Simulation summary

Q: What does PET-OMat-S (machine-learned potential) give for In5AlSb6 in Cm?
A: The compression modulus is 41 GPa.

In the lab, GaAs (zincblende, F-43m) shows a formation enthalpy of -74 kJ/mol, or -0.383 eV/atom.
Task: estimate the DFT-LDA result for rock-salt GaAs in Fm-3m.
Answer: formation energy per atom -0.1 eV per atom